K2LaPrO4 in P2/m / r²SCAN shifted to the HSE06 gap / n(589 nm, E ⊥ ab) 1.81 / refractive index along the b axis at 589 nm 1.91 / a-axis refractive index at 589 nm 1.91
YbTiSbO6 in P312 / r²SCAN shifted to the HSE06 gap / n_∞ 1.91 / ε_∞ 3.64 / real part of the complex refractive index at 589 nm 1.93 / optical birefringence (λ → ∞) 0.074 / birefringence value (Δn) at λ = 589 nm 0.076 / Abbe number 49
SrLa2Sc2O7 (strontium lanthanum scandium oxide) in I4/mmm / DFT-r2SCAN / ∂E_g/∂p 4.8 meV/GPa / theoretical band-gap deformation potential dE_g/d ln V -0.70 eV / theoretical volume deformation potential of the minimum direct band gap 0.95 eV / K 148 GPa
LaIrSbO in P4/nmm / DFT-r2SCAN / volume per atom 20.1 Å^3/atom